r2SCAN+rVV10 run on Si(100)(2×1) with 0.5 ML OH and 0.5 ML H paired on each dimer, with OH confined to one side of the row, surface Si atom (bonded to 3 Si, and to Si of the adsorbate; 1.6 Å below the adsorbate-free surface's top heavy atom) beside reacted SiF2 (turned into F2HOSi (with OH from the slab, on Si)), coverage = 0.85/nm2 (remark: the surface is metastable, as it has a lower form; other products may be lower) finished: shortest Si–Si bond length = 2.35 Å, max. Si-Si bond distance = 2.40 Å, d(Si–Si) to the adsorbate = 2.31 Å